DFT results

When SrBaHfVO$_{6}$ (space group #216) (ferromagnetically ordered) is calculated with r2SCAN meta-GGA, the net magnetic moment is 0.10 μB per atom.

When Au$_{3}$Mg (space group #139) (under uniaxial strain of +2% in the [001] direction, other dimensions fixed) is calculated with r2SCAN meta-GGA, the calculated band gap is 0.00 eV.

When NiO2 (space group I41/amd) is calculated with DFT-LDA, the formation energy is -0.80 eV per atom.

When AgAl$_{3}$P$_{2}$Se$_{2}$ (space group #115) is calculated with PET-OMat-S (machine-learned potential), the shear modulus (Hill average) is 28.85 GPa, the Young's modulus (Hill average) is 75.29 GPa, the elastic constant C11 is 111.9 GPa, the elastic constant C12 is 28.98 GPa, the elastic constant C13 is 50.26 GPa and the elastic constant C33 is 96.66 GPa.